Calculated properties

Compound, Case, Theory, Remark, Result
interstitial H in amorphous In-Si-Zn oxide (In:Si:Zn = 3:1:2), 145-atom sample no. 4, DD-PBE0, "a learned potential made the glass; the activation energy is too high, to judge by measurements on In-Ga-Zn oxides", "percolation barrier for migration, referenced to the deepest site, charge +1 1.14 eV"
the aqueous reaction H2O + SiF2(OH)(GeH3) → SiF2(OH)2 + GeH4, "undissociated molecules at 1 mol/L in pure water, no explicit solvent", DLPNO-CCSD(T)/CBS//B3LYP-D4 plus ωB97M-V/SMD solvation, checked against only a few measurements, free-energy change ΔG from reactants to products at 25 °C -108.0 kJ mol⁻¹